Simulation summary

CsMnP [P4/nmm, tetragonal], (100) surface plane, 3.8 Å film; PBEsol; E$_{surf}$: 0.65 J/m²
Ti$_{2}$Mo$_{2}$CN [I-4m2, tetragonal], (100) surface plane, 8.5 Å film; PET-OMAD-S (machine-learned potential); E$_{surf}$: 2.08 J/m²
Cs$_{2}$NaScF$_{6}$ [Fm-3m, cubic], (110) surface plane, 12.1 Å film; rSCAN (remark: doubtful: it includes the strain energy of another functional's geometry); E$_{surf}$: 0.43 J/m²
SnHfO4 [Cmmm], (100) surface, 13.5 Å film; r2SCAN; E$_{surf}$: 1.18 J/m²
hcp Ag, (0001) surface plane, 11.8 Å film; r²SCAN+D3(BJ) (remark: doubtful: it includes the strain energy of another functional's geometry); E$_{surf}$: 1.23 J/m² [lab value: Ag (Fm-3m): mean surface energy = 1.14 J/m² (crystal-vapour)]
GaAlN2 [P3m1], (11-20) surface, 9.5 Å film; LDA (remark: doubtful: it includes the strain energy of another functional's geometry); E$_{surf}$: 2.22 J/m²
CoAg$_{2}$Cu [Ama2, orthorhombic], (100) surface plane, 8.6 Å film; SevenNet-l3i5 (machine-learned potential); E$_{surf}$: 0.90 J/m²
beta-RuP$_{4}$ [P-1, triclinic], (001) surface plane, 11.6 Å film; r2SCAN; E$_{surf}$: 1.54 J/m²